We ran HSE06 on V4CdO10 (Amm2, no. 38) (+0.75% uniaxial strain along [001]) and found that its net magnetization is 0.1 Bohr magnetons per atom.
We ran LDA on CrFe5Al2 (I4/mmm, no. 139) (+2.4% uniaxial strain along [001], other dimensions held) and found that its net magnetization is 0.4 Bohr magnetons per atom.
When MnRh2Si (Fm-3m) is calculated with OFR2, the net magnetization is 1.2 Bohr magnetons per atom.
When Mn2CoS2O4 (Cm, no. 8) (+1.6% uniaxial strain along [010], other dimensions held) is calculated with HISS (remark: doubtful: the k-mesh, or the interpolation on it, may be too coarse), the net magnetization is 0.7 Bohr magnetons per atom.